Simulation summary

| Crystal | Space group | Case | Method | Remark | Result |
|---|---|---|---|---|---|
| ferroelectric lithium metatantalate | - | uniaxially strained by +3% along [0001], zero transverse strain | GGA-PBEsol | - | E_strain 7.746 meV atom⁻¹; applied uniaxial stress (σ > 0 for tension) 7.739 GPa |
| magnesium thioindate (MgIn2S4) | P-42m, No. 111 | in the MgIn2Se4 lattice | RS-DDH+SOC | - | computed band-gap energy 2.84 eV |
| Ti2GeC | R-3m | - | GGA-PBEsol | - | DOS within ~0.2 eV of E_F 0.525 states/eV per atom; mean Fermi velocity ⟨v_F⟩ 3.802 10⁵ m/s; direction-averaged ω_p 4.437 eV; ħω_p,ab 4.724 eV; Drude plasma frequency for light polarized along c 3.800 eV; product of resistivity and electron mean free path, averaged over directions 12.23 10⁻¹⁶ Ω m² |
| GaMgRhTi | F-43m, No. 216 | - | PET-OMat-S+D3(BJ) (machine-learned potential) | - | minimum optical phonon frequency ω_min at the Γ point (imaginary modes negative) 178.2 1/cm; lattice thermal conductivity (κ_xx + κ_yy + κ_zz)/3 at room temperature 10.30 W/mK; mean κ_lat of the monoisotopic crystal at room temperature 10.42 W/mK |
| AsLiSn | R-3m, No. 166 | - | GGA-PBEsol | - | elastic tensor component C44 36.43 GPa; isotropic Poisson ratio (VRH) 0.232; polycrystalline longitudinal sound velocity 3.993 km s⁻¹; transverse elastic wave velocity in the polycrystal 2.358 km s⁻¹; Θ_D (elastic) 278.7 K |
| N2TaZn | I41/amd, No. 141 | - | HSE | - | formation enthalpy -0.53 eV atom⁻¹ |
| AgMgPdPt | Pmmm, No. 47 | - | SCAN | - | formation enthalpy -0.50 eV atom⁻¹ |
| HgZn3S4 | R3m | - | r²SCANh | - | computed smallest direct gap 1.850 eV |
| Ag2Hf | P4/nmm, No. 129 | - | GGA-PBEsol | - | elastic tensor component C44 70.28 GPa; isotropic Poisson ratio (VRH) 0.349; polycrystalline longitudinal sound velocity 3.812 km s⁻¹; transverse elastic wave velocity in the polycrystal 1.835 km s⁻¹; Θ_D (elastic) 232.9 K |
| Sr2GeO4 | I4/mmm | +0.5% biaxial strain in the (001) plane | rigid-ion Morse (force field) | - | atomic volume 13.2 A^3/atom |
| Sn2HfGeN4 | Cm | +1% uniaxial strain along [010] | GGA-PBEsol | - | atomic volume 15.3 A^3/atom |
| AgInSe4Zn2 | I-42m, No. 121 | - | r²SCAN+rVV10 | - | computed smallest direct gap 0.953 eV |
| Be2CdTe6Zn3 | P3m1, No. 156 | - | DD-PBE0+SOC | - | computed smallest direct gap 1.824 eV |
| Zn2HgSe2Te | Cm | +2.25% shear strain between [100] and [010] | DFT-LDA | - | E_strain 0.845 meV atom⁻¹; shear stress 0.501 GPa |
| Al3CoTa2 | R-3m, No. 166 | - | MACE-MPA-0 (machine-learned potential) | - | minimum optical phonon frequency ω_min at the Γ point (imaginary modes negative) 95.56 1/cm |
| K4H3F | I4/mmm | - | HSE | - | formation enthalpy -0.86 eV atom⁻¹ |
| SrInO6I | P312 | - | GGA-PBEsol | - | compression modulus 88 GPa |
| YInOSe2 | P4/nmm | - | HISS+SOC | - | atomic volume 21.0 A^3/atom |
| Al4Ga3Sb7 | R3m, No. 160 | - | OFR2 | - | computed band-gap energy 0.59 eV |
| BaBe2P2 | I4/mmm | - | r²SCAN | - | directionally averaged hole effective mass (harmonic mean) 0.223 mₑ |
| Ag2CaCl4 | C2/m, No. 12 | - | HSE | - | computed band-gap energy 3.92 eV |
| Ag2GaO4Sb | P-3m1, No. 164 | - | MS-B86bl | - | atomic volume 14.4 A^3/atom |
| CsCuF5 | Immm, No. 71 | - | MS1 | - | computed band-gap energy 0.00 eV |
| BaCaCs2Se4Zn | Cm, No. 8 | - | HSE | - | computed smallest direct gap 2.586 eV |
| CdK2STe2Zn | Cm, No. 8 | - | GGA-PBEsol | - | static relative permittivity 12.1 |
| CdPb2SSe2 | Imm2, No. 44 | - | SevenNet-l3i5 (machine-learned potential) | without LO-TO splitting | highest Γ-point phonon frequency 173 1/cm |
| K2O3Pd | C2/m, No. 12 | - | HSE | - | O–neighbour distance averaged over the 2 closest atoms 2.075 angstrom |
| Nb3As | Pm-3n | - | GGA-PBEsol | - | formation enthalpy -0.42 eV atom⁻¹ |
| Al2GaIn3P6 | Pmm2, No. 25 | - | SOGGA11-X | - | computed band-gap energy 4.00 eV |
| HfTaZn | Ima2, No. 46 | - | r²SCAN+D3(BJ)-ATM+SOC | - | DOS within ~0.2 eV of E_F 0.747 states/eV per atom |
| Pb2CdO2I2 | C2/m | - | optPBE-vdW | - | formation enthalpy -1.19 eV atom⁻¹ |
| In3GaAlP5 | R3m | - | r²SCAN | - | minimum optical phonon frequency ω_min at the Γ point (imaginary modes negative) 43.80 1/cm; lattice thermal conductivity (κ_xx + κ_yy + κ_zz)/3 at room temperature 28.01 W/mK; basal-plane (⊥ c) lattice thermal conductivity at room temperature 32.05 W/mK; c-axis phonon thermal conductivity κ_ph at room temperature 19.92 W/mK; mean κ_lat of the monoisotopic crystal at room temperature 28.31 W/mK |